crystal; space group; theory; result
LiSrPO4; P31c, #159; r2SCAN; "high-frequency dielectric constant 2.63; lowest Γ-point optical vibrational wavenumber 73 cm⁻¹; maximum zone-center phonon frequency with LO-TO splitting 1144 cm⁻¹; average frequency ω_avg of the polar lattice vibrations 201 cm⁻¹"
LiGaSi2As4; I-4, #82; r2SCANh; "high-frequency dielectric constant 9.79; lowest Γ-point optical vibrational wavenumber 91 cm⁻¹; maximum zone-center phonon frequency with LO-TO splitting 465 cm⁻¹"
Na2BiInSe4; P2/c, #13; r2SCAN; "high-frequency dielectric constant 10.70; lowest optic-mode frequency ω_opt,min -60 cm⁻¹; maximum zone-center phonon frequency with LO-TO splitting 222 cm⁻¹; refractive index for light polarised along the slowest principal axis 3.44; mean Born dynamical charge on In 5.33 e"
Ti2Po3O10; P-1, #2; HSE06; "high-frequency dielectric constant 5.79; lowest Γ-point optical vibrational wavenumber -61 cm⁻¹; maximum zone-center phonon frequency with LO-TO splitting 793 cm⁻¹"